Simulation summary

At the r2SCAN+D3(BJ) level, ScAgCuIn (F-43m) shows a V/N of 17.3 Å³ per atom.